Simulation summary

antipolar orthorhombic Pbca HfO₂ with a thulium cation fraction of 6.25% and a compensating oxygen-vacancy concentration of 1.56% of O sites, 0 GPa, Hf₃₀Tm₂O₆₃ quasirandom supercell, single configuration | LDA (remark: not checked against measurements; 4f levels left out) | calculated band gap (counting any defect levels): 3.81 eV
non-polar orthorhombic (Pbcn) HfO2 with Y on 6.25% of the cation sites and compensating vacancies on 1.56% of the O sites, with the dopants filling adjacent cation planes in turn, normal to the polar phase's c axis, stress-free, Hf30Y2O63 cell | r2SCAN+rVV10 (remark: not checked against measurements) | calculated band gap (counting any defect levels): 4.07 eV
antipolar orthorhombic Pbca Hf₀.₇₅Zr₀.₂₅O₂ with a barium cation fraction of 3.12% and a compensating oxygen-vacancy concentration of 1.56% of O sites, 0 GPa, Hf₂₃Zr₈BaO₆₃ quasirandom supercell, single configuration | LDA (remark: not checked against measurements) | calculated band gap (counting any defect levels): 3.96 eV
cubic zinc-blende AlN with 25% of the cations substituted by Mg and 25% by Sn, 0 GPa, Al₂₄Mg₁₂Sn₁₂N₄₈ quasirandom supercell, single configuration | GGA-PBEsol (remark: the same calculation in HSE06 missed its lab check) | calculated band gap (counting any defect levels): 0.93 eV
tetragonal (P42/nmc) Hf0.75Zr0.25O2 with Ge on 6.25% of the cation sites, stress-free, one quasi-random Hf23Zr7Ge2O64 cell | HSE (remark: not checked against measurements; the tetragonal cell is distorted, and is tetragonal only on average) | calculated band gap (counting any defect levels): 6.04 eV
ZrO₂:(Sc,Mo) in the polar Pca2₁ phase, on 6.25% and 3.12% of cation sites respectively, zero external stress, single Zr₂₉Sc₂MoO₆₄ SQS cell, lowest-lying free (unconstrained) switching path found, 32-f.u. cell | HSE06 on r2SCAN+rVV10 geometries | calculated band gap (at the transition state): 3.68 eV
perovskite BaZrO3 with 2 Nb for Zr and 1 Ba vacancy in 8 formula units, lowest arrangement found, stress-free, space group R-3m | HSE06 on r2SCAN+rVV10 geometries (remark: not checked against measurements) | calculated band gap: 4.21 eV
polar orthorhombic (Pca21) HfO₂ with Ca on 6.25% of the cation sites and compensating vacancies on 3.12% of the O sites, (001)-oriented film at 0% biaxial strain, single Hf₃₀Ca₂O₆₂ special quasirandom structure, lowest unconstrained polarization-switching path found for 32 formula units | HSE06 on r2SCAN+rVV10 geometries | calculated band gap (at the transition state): 5.22 eV
antipolar orthorhombic (Pbca) Hf0.5Zr0.5O2 with Y on 6.25% of the cation sites and Ta on 6.25% of the cation sites, clamped to the polar phase's (001) plane at -2% biaxial strain, in its own lowest orientation, one quasi-random Hf14Zr14Y2Ta2O64 cell | r²SCAN (remark: not checked against measurements) | calculated band gap (counting any defect levels): 4.16 eV
antiparallel bilayer of GaSe-type AlSe in AbbA BaaB stacking, site order: bottom to top, uppercase = anion | HSE06 on r2SCAN+rVV10 geometries (remark: not checked against measurements) | calculated band gap: 2.29 eV
bilayer of α-In2Se3-type Al2Te3 (fourfold side down) on α-In2Se3-type Al2Te3 (fourfold side up) in AcBbA BaAcB stacking, site order: bottom to top, uppercase = anion | optB86b-vdW (remark: not checked against measurements) | calculated band gap: 0.77 eV
wurtzite ZnO with Na on 16.7% of the cation sites and B on 16.7% of the cation sites, stress-free, one quasi-random Zn32Na8B8O48 cell | r²SCAN (remark: the same calculation in HSE06 missed its lab check) | calculated band gap (counting any defect levels): 1.29 eV
rutile TiO₂ with 1 In_Ti and 1 Li_i per 16-f.u. cell, most stable configuration found, fully relaxed cell, P1 symmetry | DD-PBE0 on r2SCAN+rVV10 geometries (remark: not checked against measurements; the rutile cell can't hold a distortion that may lower it) | calculated band gap: 3.25 eV
AlN, layered hexagonal, buckling suppressed by constraint, Dy dopant on 25% of cation sites, 0 GPa, Al₃₆Dy₁₂N₄₈ quasirandom supercell, single configuration | HSE06 on r2SCAN+rVV10 geometries (remark: this method missed its lab check; 4f levels left out) | calculated band gap (counting any defect levels): 2.59 eV
Hf₀.₅Zr₀.₅O₂ (orthorhombic, Pca21, polar) with 1.56% of the anions replaced by Se, all stresses relaxed to zero, one SQS model Hf₁₆Zr₁₆O₆₃Se, homogeneous (not domain-wall) switching with polar and spacer layers swapped | HSE06 on r2SCAN+rVV10 geometries (remark: another path to the same state is lower) | calculated band gap (at the transition state): 4.78 eV
antipolar orthorhombic Pbca ZrO₂ with a gadolinium cation fraction of 12.5% and a compensating oxygen-vacancy concentration of 3.12% of O sites, epitaxially strained to the (001) plane of the polar phase at +2% biaxial strain, in its own lowest-energy orientation, single Zr₂₈Gd₄O₆₂ SQS | GGA-PBEsol (remark: not checked against measurements; 4f levels left out) | calculated band gap (counting any defect levels): 3.63 eV